DFT results

Task: estimate the DFT-PBE result for WSiGe (space group Pmmn, #59).
Answer: average volume per atom 14.5 Å3/atom

Task: estimate the DFT-PBEsol result for Al4Sb3P (space group P-43m).
Answer: average volume per atom 26.8 Å3/atom

Q: What does DFT-PBEsol give for InGaP2 (space group Pmn21)?
A: The average volume per atom is 22.6 Å3/atom.

Task: estimate the SevenNet-0 (machine-learned potential) result for Sr$_{2}$ZrRuO$_{6}$ (space group I4/m, #87).
Answer: average volume per atom 13.5 Å3/atom